First-principles data

Task: estimate the SevenNet-0+D3(BJ) (machine-learned potential) result for Cs2BaZn2Se4 (space group No. 12) (remark: without LO-TO splitting).
Answer: maximum zone-center phonon frequency (no LO-TO splitting) 203 cm-1

Q: What does Stillinger-Weber (force field) give for Cd6Zn2Se5Te3 (space group P3m1) (remark: without LO-TO splitting)?
A: The maximum zone-center phonon frequency (no LO-TO splitting) is 300 cm-1.

Q: What does MEAM (force field) give for Ag7Cu (space group No. 166) (remark: without LO-TO splitting)?
A: The maximum zone-center phonon frequency (no LO-TO splitting) is 204 cm-1.

Q: What does PET-OMat-S (machine-learned potential) give for Ti4GaSiC2 (space group No. 187) (remark: without LO-TO splitting)?
A: The maximum zone-center phonon frequency (no LO-TO splitting) is 631 cm-1.